Within LDA, GeSnSiN4 (space group I212121) (remark: doubtful: the cell and its end members may not have kept one structure) is found to have a formation energy referenced to the I-42d phases of GeSi2N4 and GeSn2N4 of 13.31 meV atom⁻¹. monoclinic Ge2Sn3SiN8 (space group No. 5) was studied in PBEsol (remark: doubtful: the cell and its end members may not have kept one structure), where its formation energy referenced to the I-42d phases of GeSi2N4 and GeSn2N4 equals 56.22 meV atom⁻¹.